| Formula | Method | Result |
|---|---|---|
| CH3N(CH2)CCHN(CH2)CH2/δ-Ni2Si(100) (Ni-terminated, axes b < a < c) | rev-vdW-DF2 | shortest C-Ni distance (adsorbate C, surface Ni) 1.91 angstrom; max. C-N bond length (adsorbate) 1.46 angstrom; d_C–C of the adsorbed species 1.44 angstrom |
| CH2CNHC adsorbed on the Ni(111) surface | rev-vdW-DF2 | shortest C-Ni distance (adsorbate C, surface Ni) 1.82 angstrom; shortest N-Ni distance (adsorbate N, surface Ni) 2.16 angstrom; max. C-N bond length (adsorbate) 1.42 angstrom; intra-adsorbate N–H bond length 1.03 angstrom; d_C–C of the adsorbed species 1.42 angstrom; max. C-H bond length (adsorbate) 1.10 angstrom |
| CH3NC(CH3)NCH2 on the mixed aluminum/nickel-terminated NiAl (110) surface | rev-vdW-DF2 | shortest C-Ni distance (adsorbate C, surface Ni) 2.02 angstrom; shortest N-Al distance (adsorbate N, surface Al) 1.99 angstrom; shortest N-Ni distance (adsorbate N, surface Ni) 2.08 angstrom; max. C-N bond length (adsorbate) 1.48 angstrom; d_C–C of the adsorbed species 1.49 angstrom |